Formula; Space group; Functional; Remark; Result
Al₂AgPdLa; #129; DFT-r2SCAN; -; "interband part of Im ε(ω) at a photon energy of 3 eV 5.4; interband part of Im ε(ω) at a photon energy of 5 eV 7.1"
GaZrS; P4/nmm; DFT-r2SCAN; -; mean interband ε″ (800–2500 nm) 13
FrBCl₄; #31; r2SCAN+SOC; -; "spin splitting of the valence band 28 meV; conduction-electron spin splitting 0.00 meV"
Er-211 (CuEr₂BaO₅); -; DFT-r2SCAN; -; total moment (4f moments not included) 0.00 μB per formula unit
Ca3Cu2Ge2; Pbcm; DFT-r2SCAN; -; "avg. Bader vol. (Ca) 14.8 Å^3; avg. Bader vol. (Cu) 20.0 Å^3; avg. Bader vol. (Ge) 32.2 Å^3"
La₃P₂Se; #164; r2SCAN+rVV10; metallic, and in good metals electrons carry most of the heat; "bulk-to-shear modulus ratio 1.71; speed of longitudinal sound waves 4.97 km/s; sound velocity vT (shear mode) 2.85 km/s; average sound velocity 3.17 km/s; TD 311 K; minimum phonon thermal conductivity 0.65 W/m-K"
Na4YPu3S8; R-3m; DFT-r2SCAN; -; Js 0.46 T
SnSbAs₂; #8; r2SCAN+rVV10; -; "elastic constant C11 52.9 GPa; elastic constant C12 30.4 GPa; elastic constant C13 42.3 GPa; elastic constant C22 129 GPa; elastic constant C23 62.3 GPa; elastic constant C33 95.4 GPa"